We ran RPA@r2SCAN on ordered Ta₀.₅Nb₀.₅Pd₂ in Cmmm, orthorhombic and found that its energy of mixing from TaPd2 and NbPd2 in the I4/mmm structure is 7.289 meV/atom.